crystal  space group  theory  remark  ΔHf [eV atom⁻¹]
Ba5Ca  P4/mmm  vdW-DF-cx  doubtful: it includes the strain energy of another functional's geometry  0.11